1. monoclinic FeBi2F8(110) surface (C2/m), 11.5 Å slab: r2SCAN+rVV10 ionization potential (IP) 3.8 eV
2. Ca2MgSbBi (Cmc21), (100) surface, 9.4 Å film: DFT (r2SCAN) ionization potential (IP) 3.9 eV
3. hexagonal CaAuAs(11-20) surface (P6_3mc), 4.4 Å slab: hybrid DFT (HSE06) ionization potential (IP) 4.4 eV
4. KGaSe2 (C2/c), (001) surface, 16.1 Å film: DFT-PBEsol ionization potential (IP) 5.4 eV
5. trigonal MgCd2Se2Te(11-20) surface (P3m1), 4.4 Å slab: WC ionization potential (IP) 5.9 eV
6. orthorhombic Ac4CoCl5(100) surface (Immm), 8.0 Å slab: DFT (r2SCAN) ionization potential (IP) 2.6 eV
7. tetragonal Rb4IrO4(100) surface (I4/m), 16.3 Å slab: DFT (LDA) (remark: not the ground state) ionization potential (IP) 1.1 eV
8. trigonal RhPCl2 (P3m1), two-dimensional structure, 1 layer thick: HLE17 (remark: doubtful) ionization potential (IP) 8.9 eV